Computed values

Compound; Symmetry; Case; Method; Remark; Result
luzonite Ga3AlAs4; P-43m; Cd on Ga's site, an ordered alloy; DD-RSH-CAM + a hydrogenic model with r2SCAN's band mass; this method missed its lab check; "transition level above valence band (0/-1) 0.04 eV; transition level below conduction band (0/-1) 1.85 eV"
GaSb (space group F-43m) doped with 2.7×10²⁰ cm⁻³ Zn occupying 1.56% of the Ga sublattice; -; neutral dopants in a periodic supercell, lattice constants fixed at the undoped r2SCAN+rVV10 values, without SOC; r²SCAN; not checked against measurements; "energy of the conduction valley at L relative to the band edge (undoped host) 0.194 eV; change on doping in the energy of the conduction valley at L relative to the band edge -0.006 eV; energy of the conduction valley at 0.81 of the way from Γ to X relative to the band edge (undoped host) 0.558 eV; change on doping in the energy of the conduction valley at 0.81 of the way from Γ to X relative to the band edge -0.008 eV"
the reaction H2O* → OH* + H* on Ru(0001) precovered with 1.3 hfac per nm²; -; 1.59 nm² cell, hfac: hexafluoroacetylacetonate; harmonic transition-state theory on r2SCAN+rVV10//rev-vdW-DF2; "the same calculation in rev-vdW-DF2 missed its lab check on clean surfaces' barriers; the barrier may be too high, as the path starts above the reactants' lowest state"; "log10 of the forward rate constant in s⁻¹ (200 °C) 0.4; log10 of the forward rate constant in s⁻¹ (300 °C) 2.7; log10 of the forward rate constant in s⁻¹ (400 °C) 4.4; log10 of the backward rate constant in s⁻¹ (300 °C, per site at unit coverages) -0.2"
Cu diffusion along the Σ9 (221)[1-10] symmetric tilt grain boundary in fcc Rh; -; -; RPBE; the same calculation in r2SCAN missed its lab check; "migration barrier of the pair of substitutional Cu and a vacancy on Rh sites (along [1-10]) 0.81 eV; migration barrier of the pair of substitutional Cu and a vacancy on Rh sites (along [11-4]) 0.83 eV; migration barrier of the Cu interstitial or interstitialcy (along [1-10]) 0.80 eV; migration barrier of the Cu interstitial or interstitialcy (along [11-4]) 1.72 eV"